Computed values

Crystal; Symmetry; System; Theory; Remark; Net spin moment of the cell [μB]; Largest spin moment on one atom [μB]
orthorhombic InCa3N3; Cmcm; neutral point defect V_Ca (site 2 of 2), 28-atom simulation cell; AM05; doubtful: the moment doesn't fit the electron count, so bands are partly filled on this k-mesh; 1.568; 0.289
trigonal VCdCsCl6; P312; neutral point defect Cl_i, 27-atom simulation cell; PBEsol; -; 5; 1.564
Cd2MnSbO6; C2/m; Hg substituting for Cd, 1 in 8; TASK; not the ground state; 16; 3.882
rhombohedral TlAgNa2F6; R3; neutral point defect V_Na (site 2 of 2), 30-atom simulation cell; AM05; -; 1; 0.405